| Compound | Symmetry | System | Method | Remark | Calculated electronic band gap [eV] | lab value |
|---|---|---|---|---|---|---|
| monoclinic Ge<sub>2</sub>ZrF<sub>8</sub> | C2/m, no. 12 | +1% strain applied along the [010] axis | hybrid DFT (HSE06) | - | 5.58 | - |
| tetragonal Ba<sub>3</sub>SnS<sub>4</sub> | P4/mmm, no. 123 | - | DFT (LDA) | - | 0.93 | - |
| monoclinic ordered Cs<sub>2</sub>Zn<sub>0.5</sub>Cd<sub>0.5</sub>SbH | Pm, no. 6 | -0.5% strain applied along the [001] axis | PBEsol0 | - | 2.54 | - |
| tetragonal WMn<sub>2</sub>Ge | P4/mmm, no. 123 | - | SCAN | - | 0.00 | - |
| Hf4Ru3Zn | P4/mmm | at 4 GPa | DFT (PBEsol) | - | 0.00 | - |
| tetragonal Pb<sub>2</sub>MoO<sub>4</sub> | I4/mmm, no. 139 | - | DFT (r2SCAN) | - | 0.00 | - |
| orthorhombic Pb<sub>2</sub>CdS<sub>2</sub>Se | Imm2, no. 44 | +0.75% shear deformation between [001] and [100] | hybrid DFT (HSE06) | - | 1.03 | - |
| AuGaF5 | P4/n | - | HSE06+D3(BJ) | doubtful: a missing or small moment may come from starting with too little spin, or none | 0.00 | - |
| trigonal Ta<sub>5</sub>Cr | P-3m1, no. 164 | - | DFT (PBEsol) | - | 0.00 | - |
| monoclinic Cs<sub>2</sub>SiS<sub>3</sub> | C2/m, no. 12 | +3% strain applied along the [100] axis | hybrid DFT (HSE06) | - | 4.04 | - |
| tetragonal Li<sub>2</sub>BeSnSe<sub>4</sub> | I-4, no. 82 | - | DFT (LDA) | - | 1.77 | - |
| tetragonal Na<sub>4</sub>SeO<sub>5</sub> | I4, no. 79 | - | DFT (LDA) | - | 1.50 | - |
| triclinic K<sub>2</sub>CaTiSe<sub>4</sub> | P1, no. 1 | - | optB88-vdW | - | 1.09 | - |
| tetragonal Ag<sub>3</sub>CuS<sub>2</sub> | I4<sub>1</sub>/a, no. 88 | under biaxial strain of +0.8% in the (001) plane | DFT (r2SCAN) | - | 1.39 | unstrained Ag3CuS2 (jalpaite, I41/amd): band gap = 1.05 eV (298 K, direct) |
| trigonal GaAl<sub>4</sub>B<sub>3</sub>N<sub>8</sub> | P3m1, no. 156 | - | HSE06+D3(BJ) | - | 2.06 | - |
| monoclinic C<sub>22</sub>H<sub>14</sub>N<sub>2</sub> | P2<sub>1</sub>/c, no. 14 | under 1 GPa | r2SCAN+rVV10 | - | 2.18 | - |
| TaNbCo3Cu | R3m | - | HSEsol | - | 0.00 | - |
| rhombohedral Y<sub>6</sub>MoO<sub>12</sub> | R-3, no. 148 | - | hybrid DFT (HSE06) | - | 3.84 | - |
| NaInO2 | I-42d | - | SCAN0 | - | 3.81 | NaInO2 (layered structure): band gap = 3.9 eV |
| orthorhombic zinc silicon diphosphide | Pna2<sub>1</sub>, no. 33 | - | hybrid DFT (HSE06) | - | 2.27 | ZnSiP2 (I-42d): band gap = 2.08 eV (300 K, pseudodirect, reflectance spectra) |
| monoclinic gallium antimonate | P2/c, no. 13 | - | RS-DDH | - | 3.66 | - |
| NbP2 | C2/m | +2% biaxial strain in the (001) plane | hybrid DFT (HSE06) | - | 0.00 | - |
| rhombohedral elemental selenium | R-3m, no. 166 | under 2 GPa | HSEsol | - | 0.00 | Se (grey (trigonal), P3121) at ambient pressure: band gap = 1.8 eV |
| trigonal InPbGaF<sub>6</sub> | P312, no. 149 | - | DFT (r2SCAN) | - | 3.42 | - |
| orthorhombic lead ferrotantalate | Pmm2, no. 25 | -1% strain applied along the [001] axis | r2SCAN+SOC | not the ground state; doubtful: the gap is so narrow that the bands may be crossed or inverted | 0.02 | - |
| hexagonal xenon | P6<sub>3</sub>/mmc, no. 194 | - | DD-PBE0 | - | 10.12 | Xe (solid, Fm-3m): band gap = 9.28 eV (exciton absorption spectrum) |
| hexagonal Mg<sub>3</sub>La<sub>3</sub>Pt<sub>2</sub>Zn | P-62m, no. 189 | - | OFR2 | - | 0.00 | - |
| tetragonal UCo<sub>2</sub>Ge<sub>2</sub> | I4/mmm, no. 139 | under biaxial strain of +1.6% in the (001) plane | PBEsol+SOC | - | 0.00 | unstrained UCo2Ge2 (LT, ThCr2Si2 type, I4/mmm): band gap = 0 eV (a metal, no gap) |
| monoclinic Cr<sub>2</sub>TaHfC<sub>4</sub> | P2/m, no. 10 | - | vdW-DF2 | not the ground state | 0.00 | - |
| orthorhombic PdNi<sub>2</sub>AgIn<sub>2</sub> | Cmmm, no. 65 | - | DFT (r2SCAN) | - | 0.00 | - |
| cubic CuMn<sub>2</sub>Se<sub>4</sub> | Fd-3m, no. 227 | tetrahedral spin order | hybrid DFT (HSE06) | - | 0.00 | - |
| orthorhombic ordered GeSe<sub>0.5</sub>Te<sub>0.5</sub> | Pmn2<sub>1</sub>, no. 31 | +2.4% (010) biaxial strain, out-of-plane dimension fixed | hybrid DFT (HSE06) | - | 1.17 | - |